Compound & Space group & Case & Functional & Remark & Result \\
\hline
Ti2CN & I41/amd & interstitial Cl, another low site, Cl takes a site of N and pushes that atom out, Cl next to 6 Ti and 7 C and 4 N, one N atom moved from its own site to a site of C, host C displaced off the lattice sites, 0.03 Å from the nearest ideal N site & DFT-r2SCAN & rough, from a coarse k-mesh & trace of the relaxation volume tensor 22.2 Å³ \\
Cu & Fm$\bar{3}$m & solute Co on the (111) surface, unreconstructed, with the B step (close-packed, with a triangular microfacet), on the vicinal (332) surface with terraces 11.7 Å wide, one Co per 7.6 Å of step & RPBE on rescaled PBEsol geometries & the same calculation in r2SCAN+rVV10 missed its lab check & step-edge binding energy E$_{b}$ (most favourable terrace site to most favourable step site, positive for attraction to the step) 0.13 eV; change in step line energy upon Co segregation from the terrace to the step edge -17 meV/Å; log10 of the step-to-terrace site occupancy ratio (most stable site of each, dilute Boltzmann estimate at 25 °C) 2.2; log10 of the step-to-terrace site occupancy ratio (most stable site of each, dilute Boltzmann estimate at 200 °C) 1.4; log10 of the step-to-terrace site occupancy ratio (most stable site of each, dilute Boltzmann estimate at 400 °C) 1.0 \\
elementary step CH$_{3}$CH$_{2}$I* → CH$_{3}$CHI* + H* over Ru(0001) in the presence of 1.3 adsorbed PhEt molecules per nm² & - & 1.59 nm² cell, PhEt: ethylbenzene & harmonic transition-state theory on RPBE//rev-vdW-DF2 & any barrier to entering the layer is left out; further bonds break past the saddle & log₁₀ of the reaction probability per gas-surface collision at 300 °C, without blocking by the layer -15.1 \\
the reaction WOCl4* → WOCl3* + Cl* on Si-terminated tetragonal WSi2(112) precovered with 3.2 N(CH3)2 per nm² & - & 1.24 nm² cell & optB88-vdW//rev-vdW-DF2 & the same calculation in rev-vdW-DF2 missed its lab check on clean surfaces' barriers; the layer rearranges into a higher form than its reference, and a lower one may exist; any barrier to entering the layer is left out & transition-state energy referenced to the vapour-phase reactant -1.36 eV \\
gas-phase pre-insertion complex of AlF$_{3}$ and SiHCl leading to Al(SiHClF)F$_{2}$ & - & singlet & ωB97X-D3(BJ) & - & r(Al–F) of the scissile bond 1.79 Å; MBO of the Al–F bond that breaks in the reaction 0.63; Al–Si separation for the bond created by the reaction 2.98 Å; Al-Si Mayer bond order (bond formed by the reaction) 0.04; Si–F separation for the bond created by the reaction 1.87 Å; Si-F Mayer bond order (bond formed by the reaction) 0.53 \\
OH-terminated α-cristobalite SiO$_{2}$(101) with 4.9 OH nm⁻² as single silanols & - & reaction O-SiH3* + O → O-SiH2* + OH (hydrogen abstraction by a radical; following O-H* + SiH3(NiPr2) → O-SiH3* + HNiPr2; the grafted Si is bonded to one O of the surface), 1.63 nm² cell & r2SCAN+rVV10 & - & shift in the cell's dipole toward the vacuum after the step and purge of any gaseous product, referenced to the pre-step surface -0.02 e Å \\
fluorinated bixbyite In$_{2}$O$_{3}$(111) surface with 3.4 bridging F/nm² & - & etch step *InF + HF(g) → *InF-F + H (on 1 O) (HF splitting its H-F bond), at a site with one In that starts bonded to O at 2.15, O at 2.16, O at 2.20, O at 2.25, O at 2.27 and F at 2.28 Å, 1.78 nm² cell & RPBE//r2SCAN+rVV10 & not checked against measurements & E$_{ads}$ of the reactant (negative if bound) -0.53 eV; ΔE (separated reactants → product) -0.46 eV \\
amorphous In-Ga-Zn-O (In:Ga:Zn = 1:3:2) & - & O atom (bonded to 2 Ga and 1 Zn; 2.87 Å from the defect) at an O vacancy holding one H (charge -1; as H on metal; the missing O was bonded to 2 Ga and 2 Zn; nearest metals Ga at 1.8 Å, Zn at 2.2 Å, Ga at 2.4 Å, Zn at 3.3 Å and Ga at 3.6 Å) & HSE06 on r2SCAN geometries & such values missed their lab check; a learned potential made the glass; metals trap two of the electrons, and in HSE06 such forms are almost never as stable as charge +1 & ¹⁷O QCC (C_Q) 4.87 MHz \\
supported Nb_4 cluster on hydroxylated α-Al$_{2}$O$_{3}$(0001) at a bridging-OH density of 15.3 nm⁻² & - & lowest form found, unreacted with the surface & rev-vdW-DF2 & the same calculation in r2SCAN+rVV10 missed its lab check; rests on an intact structure that is metastable against reacting with the surface & energy gain per atom on clustering of isolated adatoms (positive if clustering is favourable) 2.91 eV; energy per metal atom referenced to the bulk phase of the metal 2.96 eV; ΔE of fission into supported clusters of size 2 and 2 3.72 eV \\
HfAl & Cmcm & C at a vacancy of Al near Al on Hf's site & RPBE + defect scattering theory & not checked against measurements; another form has nearly the same energy & orientationally averaged specific residual resistivity (dilute limit) 57.5 μΩ cm per at.% \\
diamond(100)-(2×1), with one H on each dimer atom & - & etch step (*C)2(*CH)CH + HF(g) → (*C)2(*CH)CF + H2(g) (HF replacing H), 1.01 nm² cell & HSE06-D3(BJ)//r2SCAN+rVV10 with a CCSD(T) cluster correction & not checked against measurements & E$_{ads}$ of the reactant (negative if bound) -0.13 eV; energy of reaction for infinitely separated reactants and products 0.83 eV; energy of reaction from infinitely separated reactants to surface-bound products prior to desorption 0.77 eV; desorption energy of the gas-phase product 0.06 eV \\
a free-standing (101) film of 5 cation layers cut from tetragonal (P42/nmc) HfO2 & - & indexed on a 3.6 × 3.6 × 5.2 Å cell, with 5 H2O taken up on each face per 45 Å² cell & one-shot HSE06 on r2SCAN+rVV10 orbitals and geometries & not checked against measurements; the bare film is only metastable; it may have no barrier to the lower form; some molecules are loosely bound and turn easily; sensitive to the arrangement of H; only metastable & Δ(E$_{vac}$ − E$_{VBM}$) relative to the bare film (bulk VBM, mean of the two faces) -2.05 eV \\
dissociation of adsorbed Si$_{3}$H$_{8}$ into SiH$_{3}$SiH$_{2}$SiH$_{2}$* and H* on Si-terminated NbSi$_{2}$(10$\bar{1}$2) bearing 7.8 CH$_{3}$ per nm² & - & 1.53 nm² cell & optB88-vdW//rev-vdW-DF2 & the same calculation in rev-vdW-DF2 missed its lab check on clean surfaces' barriers; the surface itself rearranges; may include a further rebuilding of the surface; getting through the layer probably has a higher barrier & transition-state energy referenced to the vapour-phase reactant -0.32 eV \\
bilayer of α-In2Se3-type Al2Se3 (fourfold side down) on α-In2Se3-type Al2Se3 (fourfold side up) in AcBbA CbBaC stacking & - & sites lettered from the bottom, anions in capitals & optB86b-vdW & not checked against measurements & valence band edge referenced to the upper vacuum level -6.592 eV; E$_{C}$ − E$_{vac}$,top -5.025 eV \\
GaN & - & Ru-for-Ga substitution, charge +2, spin 1/2, about Cs symmetry, nucleus: Ga with 4 N at 1.93 to 2.03 Å, 3.26 Å from the atom with the most spin & DD-PBE0 on HSE06 geometries & - & nuclear quadrupole coupling constant (NQCC) of gallium-69 28.9 MHz; integrated spin magnetization in the atom's Voronoi volume 0.008 electrons \\
wurtzite Al$_{0.67}$Sc$_{0.33}$N (0001) film on a Mo(110) bottom contact and under a W(110) top contact, electrodes shorted & - & 8 cation planes thick, ordered alloy with zigzag chains of the rarer cation, bcc Mo and bcc W strained to fit the film, abrupt single-domain model & PBEsol on r2SCAN+rVV10 geometries & not checked against measurements; such voltages were far off in lab checks, mostly with the wrong sign & built-in voltage V$_{bi}$ (top minus bottom electron barrier, D = 0) -0.02 V \\